Within r2SCAN+rVV10, Ag2Ga2SeTe3 (space group C2) is found to have a √⟨u²⟩ per Cartesian component for Ag at 0 K of 0.054 Å, a √⟨u²⟩ per Cartesian component for Ga at 0 K of 0.046 Å, a √⟨u²⟩ per Cartesian component for Te at 0 K of 0.042 Å and a √⟨u²⟩ per Cartesian component for Se at 0 K of 0.046 Å.

ZnSnAs2 (space group R3m) was studied in r2SCAN+rVV10, where its √⟨u²⟩ per Cartesian component for Zn at 0 K equals 0.049 Å, its √⟨u²⟩ per Cartesian component for Sn at 0 K equals 0.039 Å and its √⟨u²⟩ per Cartesian component for As at 0 K equals 0.043 Å.

BaGa2GeS6 (space group P1) was studied in DFT-r2SCAN, where its √⟨u²⟩ per Cartesian component for Ba at 0 K equals 0.050 Å, its √⟨u²⟩ per Cartesian component for Ga at 0 K equals 0.044 Å, its √⟨u²⟩ per Cartesian component for Ge at 0 K equals 0.042 Å and its √⟨u²⟩ per Cartesian component for S at 0 K equals 0.055 Å.

Within DFT-r2SCAN, BK2LiO3 (space group C2) is found to have a √⟨u²⟩ per Cartesian component for K at 0 K of 0.063 Å, a √⟨u²⟩ per Cartesian component for Li at 0 K of 0.079 Å, a √⟨u²⟩ per Cartesian component for B at 0 K of 0.057 Å and a √⟨u²⟩ per Cartesian component for O at 0 K of 0.067 Å.

Cd2O3Zn (space group Imm2) was studied in DFT-r2SCAN, where its √⟨u²⟩ per Cartesian component for Cd at 0 K equals 0.043 Å, its √⟨u²⟩ per Cartesian component for Zn at 0 K equals 0.045 Å and its √⟨u²⟩ per Cartesian component for O at 0 K equals 0.058 Å.

BaBiO6Ru (space group P312) was studied in DFT-r2SCAN, where its √⟨u²⟩ per Cartesian component for Ba at 0 K equals 0.040 Å, its √⟨u²⟩ per Cartesian component for Bi at 0 K equals 0.030 Å, its √⟨u²⟩ per Cartesian component for Ru at 0 K equals 0.034 Å and its √⟨u²⟩ per Cartesian component for O at 0 K equals 0.060 Å.

B3Be3F4NaO9Sr3 (space group R3m) was studied in DFT-r2SCAN, where its √⟨u²⟩ per Cartesian component for Na at 0 K equals 0.070 Å, its √⟨u²⟩ per Cartesian component for Sr at 0 K equals 0.042 Å, its √⟨u²⟩ per Cartesian component for Be at 0 K equals 0.059 Å, its √⟨u²⟩ per Cartesian component for B at 0 K equals 0.054 Å, its √⟨u²⟩ per Cartesian component for O at 0 K equals 0.060 Å and its √⟨u²⟩ per Cartesian component for F at 0 K equals 0.062 Å.

Within DFT-r2SCAN, Mg2O6SnTi (space group R3) is found to have a √⟨u²⟩ per Cartesian component for Mg at 0 K of 0.049 Å, a √⟨u²⟩ per Cartesian component for Ti at 0 K of 0.037 Å, a √⟨u²⟩ per Cartesian component for Sn at 0 K of 0.030 Å and a √⟨u²⟩ per Cartesian component for O at 0 K of 0.052 Å.

Within r2SCAN+rVV10, GdNHBr (space group P63mc) is found to have a √⟨u²⟩ per Cartesian component for Gd at 0 K of 0.035 Å, a √⟨u²⟩ per Cartesian component for N at 0 K of 0.059 Å, a √⟨u²⟩ per Cartesian component for H at 0 K of 0.147 Å and a √⟨u²⟩ per Cartesian component for Br at 0 K of 0.046 Å.

Within r2SCAN+U, MnSnO4 (space group I-4m2) is found to have a √⟨u²⟩ per Cartesian component for Mn at 0 K of 0.036 Å, a √⟨u²⟩ per Cartesian component for Sn at 0 K of 0.030 Å and a √⟨u²⟩ per Cartesian component for O at 0 K of 0.057 Å.

Within DFT-r2SCAN, Al2BaS6Si (space group P1) is found to have a √⟨u²⟩ per Cartesian component for Ba at 0 K of 0.049 Å, a √⟨u²⟩ per Cartesian component for Al at 0 K of 0.052 Å, a √⟨u²⟩ per Cartesian component for Si at 0 K of 0.049 Å and a √⟨u²⟩ per Cartesian component for S at 0 K of 0.055 Å.

InSbSe (space group Cm) was studied in r2SCAN+rVV10, where its √⟨u²⟩ per Cartesian component for In at 0 K equals 0.044 Å, its √⟨u²⟩ per Cartesian component for Sb at 0 K equals 0.047 Å and its √⟨u²⟩ per Cartesian component for Se at 0 K equals 0.046 Å.

Within r2SCAN+U, CrGdO4 (space group I4122) is found to have a √⟨u²⟩ per Cartesian component for Gd at 0 K of 0.031 Å, a √⟨u²⟩ per Cartesian component for Cr at 0 K of 0.037 Å and a √⟨u²⟩ per Cartesian component for O at 0 K of 0.061 Å.

IO6PbRb (space group P6322) was studied in DFT-r2SCAN, where its √⟨u²⟩ per Cartesian component for Rb at 0 K equals 0.053 Å, its √⟨u²⟩ per Cartesian component for Pb at 0 K equals 0.033 Å, its √⟨u²⟩ per Cartesian component for I at 0 K equals 0.034 Å and its √⟨u²⟩ per Cartesian component for O at 0 K equals 0.061 Å.

Within DFT-r2SCAN, CaCu2F8Sr (space group I-4) is found to have a √⟨u²⟩ per Cartesian component for Sr at 0 K of 0.041 Å, a √⟨u²⟩ per Cartesian component for Ca at 0 K of 0.049 Å, a √⟨u²⟩ per Cartesian component for Cu at 0 K of 0.048 Å and a √⟨u²⟩ per Cartesian component for F at 0 K of 0.068 Å.

Mg2S4SeZn3 (space group I-4m2) was studied in DFT-r2SCAN, where its √⟨u²⟩ per Cartesian component for Mg at 0 K equals 0.059 Å, its √⟨u²⟩ per Cartesian component for Zn at 0 K equals 0.048 Å, its √⟨u²⟩ per Cartesian component for Se at 0 K equals 0.046 Å and its √⟨u²⟩ per Cartesian component for S at 0 K equals 0.051 Å.